DFT results

* CoNi (P-6m2): BEEF-vdW (remark: doubtful: it includes the strain energy of another functional's geometry) formation energy 0.0 eV per atom
* BeGaSiN3 (Cc): SevenNet-l3i5 (machine-learned potential) formation energy -1.0 eV per atom
* HfV2SnS8 (Pm): HSE06+D3(BJ) (remark: doubtful: it includes the strain energy of another functional's geometry) formation energy -1.1 eV per atom
* monoclinic Al₈As₂Bi₂NPSb₂ (Pm): r2SCAN formation energy -0.3 eV per atom
* Nb8Sn (I4/mmm): PET-OMat-S (machine-learned potential) formation energy 0.0 eV per atom
* CaNi2Cu4 (I4/mmm): N12 (remark: doubtful: it includes the strain energy of another functional's geometry) formation energy 0.0 eV per atom
* LiNb3O8 (P21/c): vdW-DF-cx formation energy -2.9 eV per atom
* tetragonal BiCY₃ (P4/mbm): PET-OMAD-S (machine-learned potential) (remark: doubtful) formation energy -0.7 eV per atom
* orthorhombic Ir₄RuSc₆ (Immm): HSE06 formation energy -1.0 eV per atom
* half-Heusler CoGeNb: r2SCAN formation energy -0.5 eV per atom
* monoclinic HfPd₄Si₄W₃ (Pm): SevenNet-0 (machine-learned potential) formation energy -0.5 eV per atom
* Cu2MgZnP4O14 (C2): MACE-MPA-0 (machine-learned potential) formation energy -2.1 eV per atom
* monoclinic ordered PbSnSTe₀.₂₅Se₀.₇₅ (Cm): PET-OMat-S (machine-learned potential) formation energy -0.5 eV per atom
* InCl3 (C2/m): PET-OMat-S+D3(BJ) (machine-learned potential) formation energy -1.4 eV per atom [experiment: formation enthalpy = -537 kJ/mol (298 K)]
* orthorhombic TiNiSi (Pnma): PET-OMat-S (machine-learned potential) formation energy -0.8 eV per atom
* monoclinic ordered Zn₀.₂Cd₀.₈Se₀.₄S₀.₆ (C2): PBEsol formation energy -0.6 eV per atom
* Zr2VC (P63/mmc): PBEsol formation energy -0.2 eV per atom
* triclinic ordered Cu₂CdSiTe₃.₅Se₀.₅ (P1): PET-MAD-S 1.6 (machine-learned potential) formation energy -0.2 eV per atom
* orthorhombic Mn₄Ni₅Pd (Pmmm): HSE06 (remark: doubtful: it relaxed to a cell whose proportions differ from the given one's by over 8%) formation energy -0.4 eV per atom
* Mg3RhCu2 (P4/mmm): r2SCAN+SOC formation energy -0.2 eV per atom
* monoclinic Ge₂S₂Se₄Te (Cm): r2SCAN+rVV10 formation energy -0.1 eV per atom
* rhombohedral CuIn₄Pt₂ (R3̄m): PET-OMAD-S (machine-learned potential) formation energy -0.3 eV per atom
* Ca2Cu2Sn (C2/c): LDA (remark: doubtful: it includes the strain energy of another functional's geometry) formation energy -0.4 eV per atom
* In2AlAs3 (P-3m1): MACE-MPA-0 (machine-learned potential) formation energy -0.1 eV per atom
* monoclinic ordered Al₀.₆₂₅In₀.₁₂₅Ga₀.₂₅Te₀.₅Se₀.₅ (Pm): PET-MAD-S 1.6+D3(BJ) (machine-learned potential) formation energy -0.6 eV per atom
* Ca3Pd2Ag (P4/mmm): PBEsol formation energy -0.5 eV per atom
* Pb2HgS2I2 (C2/m): PET-MAD-S 1.6+D3(BJ) (machine-learned potential) formation energy -0.7 eV per atom
* monoclinic IrO₄Y (P2₁/c): PBEsol formation energy -2.0 eV per atom
* tetragonal AlNi₈ (I4/mmm): r2SCAN (remark: doubtful: it includes the strain energy of another functional's geometry) formation energy -0.2 eV per atom
* trigonal C₂Hf₂NZr (P3̄m1): PET-OMat-S (machine-learned potential) formation energy -1.3 eV per atom
* trigonal Ga₂GeRh₂ (P3̄m1): r2SCAN+D3(BJ)-ATM formation energy -0.5 eV per atom
* orthorhombic ordered Cd₀.₅Hg₀.₅S₀.₂₅Se₀.₇₅ (Amm2): PBEsol formation energy -0.4 eV per atom